Computed values

When the band of the O-H stretch of weakly hydrogen-bonded OH bonded to Si and Zr (one mode per cell) at the reacting site after the step Zr-O-H* + HfCl4 → Zr-O-HfCl3* + HCl (earlier: ZrCl4 binds at O-H and loses Cl as HCl, then H2O replaces the grafted group's Cl with OH, releasing HCl (three times)) on (101) surface of α-cristobalite SiO₂ with 4.9 Q³ silanols/nm² (supercell cross-section 1.6 nm²) is calculated with rev-vdW-DF2 (remark: the product may have lower forms), the mean internuclear distance r of the bonds taking part in the stretch is 0.989 angstrom.
We ran rev-vdW-DF2 on the band of the Si-N stretch of NH2 bonded to Si (2 modes per cell) at the reacting site before the step N-H* + SiMe3Cl → N-SiMe2Cl* + CH4 on (0001)-oriented β-Si₃N₄ with 6.0 NH₂ and 6.0 NH surface species per nm² (supercell cross-section 1.5 nm²) and found that its mean internuclear distance r of the bonds taking part in the stretch is 1.741 angstrom.